Task: estimate the r2SCAN+rVV10 result for the band of the rock of CH3 bonded to N (mixed with the antisymmetric deformation of CH3 bonded to N; the highest in wavenumber of 3 such; 3 modes per cell) at the reacting site after the step O-H* + HfCp(NMe2)3 → O-Hf(NMe2)3* + CpH on Q³ α-cristobalite SiO2(101) surface (4.9 SiOH nm⁻²) (1.6 nm² cell) (remark: the product may have lower forms).
Answer: relative weight of the specified vibration in the band 67 %